{"formula": "GaAl3P4", "sg": "P-43m", "case": "Cu on Al's site, an ordered alloy", "xc": "HSE06", "distance from the Cu atom to its nearest neighbour, P (charge +1) [Å]": 2.34, "displacement of the Cu atom from the lattice site (charge +1) [Å]": 0.01, "distance from the Cu atom to its nearest neighbour, P (charge 0) [Å]": 2.30, "displacement of the Cu atom from the lattice site (charge 0) [Å]": 0.08, "distance from the Cu atom to its nearest neighbour, P (charge -1) [Å]": 2.32, "displacement of the Cu atom from the lattice site (charge -1) [Å]": 0.01}
{"formula": "tetragonal InAlP2", "sg": "P-4m2", "case": "Cu substituting for In (Cu(In))", "xc": "HSE06", "remark": "this charge state isn't settled", "distance from the Cu atom to its nearest neighbour, P (charge +1) [Å]": 2.34, "displacement of the Cu atom from the lattice site (charge +1) [Å]": 0.01}